Computed values

crystal, space group, method, tellurium electric field gradient (Vzz) [×10²¹ V/m²], EFG asymmetry (Te), selenium electric field gradient (Vzz) [×10²¹ V/m²], EFG asymmetry (Se)
Ag2SbTeSe2, Cmc21, r²SCAN+rVV10, 39.0, 0.96, 28.6, 0.17